DFT results

monoclinic Ca8In2Rh (C2/m, No. 12)
functional: r2SCAN
states at the Fermi level: 0.82 per eV per atom

monoclinic CaGaIn3 (C2/m, No. 12)
functional: r2SCAN
states at the Fermi level: 0.38 per eV per atom

tetragonal La5Tl3 (I4/mcm, No. 140)
functional: r2SCAN
states at the Fermi level: 0.72 per eV per atom

Zr2Pd9Ge (P4/mmm)
functional: r2SCAN
states at the Fermi level: 0.20 per eV per atom